First-principles data

crystal; space group; system; functional; remark; result
Y2MgTe4; C2/m; evaluated at temperature T = 300 K; r2SCAN+rVV10; -; "median free path (heat carriers) 27 nm; median speed (heat carriers) 1.8 km/s; median lifetime (heat carriers) 14 ps"
wurtzstannite Cu2HgGeS4; -; hole transport; HSE06 + spin-orbit coupling; -; "highest power factor over relaxation time (300 K) 10 ×10¹⁰ W/(m K² s); highest power factor over relaxation time (600 K) 29 ×10¹⁰ W/(m K² s); highest power factor over relaxation time (900 K) 46 ×10¹⁰ W/(m K² s)"
rubidium germanium tribromide; Pna21; negative charge carriers (e⁻); r2SCAN + spin-orbit coupling; -; "Seebeck coefficient at 600 K (doping 1e+18 per cm³) -607 μV/K; Seebeck coefficient at 600 K (doping 1e+19 per cm³) -412 μV/K; Seebeck coefficient at 600 K (doping 1e+20 per cm³) -239 μV/K; Seebeck coefficient at 600 K (doping 1e+21 per cm³) -110 μV/K"
La2InSbO7; Imma; -; r2SCAN meta-GGA; -; "rms displacement at 298 K (Sb, a) 0.053 Å; rms displacement at 298 K (Sb, b) 0.053 Å; rms displacement at 298 K (Sb, c) 0.054 Å; rms displacement at 298 K (O, a) 0.081 Å; rms displacement at 298 K (O, b) 0.078 Å; rms displacement at 298 K (O, c) 0.079 Å"
CaNb2O4; Pbcm; -; r2SCAN meta-GGA; -; "electronic permittivity 7.92; ionic permittivity 3.74; refractive index 2.81; birefringence 1.146; reflectance below the gap 0.226; electronic polarisability 14.6 Å³ per formula unit"
Ca3Al3SbSi2O14; P321; -; r2SCAN meta-GGA; -; "mean on site force constant (Ca) 104 N/m; mean on site force constant (Al) 427 N/m; mean on site force constant (Sb) 670 N/m; mean on site force constant (Si) 764 N/m; mean on site force constant (O) 296 N/m"
zirconium tungstate; P-3m1; -; r2SCAN+rVV10 and r2SCAN; -; "strongest Raman line 787 cm-1; strongest Raman line percent of area 50; strongest Raman line efficiency 460 ×10⁻⁹ per cm per sr; total Raman efficiency 920 ×10⁻⁹ per cm per sr; mean electronic permittivity 3.72"
Ag2CuF6; P21/c; -; PBEsol+U; -; highest polar longitudinal frequency 529 cm-1
BeI2; I41/acd; at 300 K; r2SCAN+rVV10; -; "median free path (heat carriers) 24 nm; median speed (heat carriers) 1.4 km/s; median lifetime (heat carriers) 17 ps"
Mg2AuGaSe4; I-42m; hole transport; HSE06 + spin-orbit coupling; -; "highest power factor over relaxation time (300 K) 23 ×10¹⁰ W/(m K² s); highest power factor over relaxation time (600 K) 36 ×10¹⁰ W/(m K² s); highest power factor over relaxation time (900 K) 44 ×10¹⁰ W/(m K² s)"
PdCrO4; Cmmm; evaluated at temperature T = 300 K; r2SCAN meta-GGA; -; "median free path (heat carriers) 55 nm; median speed (heat carriers) 4.2 km/s; median lifetime (heat carriers) 12 ps"
Li(O2)4; P2/m; -; r2SCAN+rVV10; without LO-TO splitting; top optical phonon 1578 cm⁻¹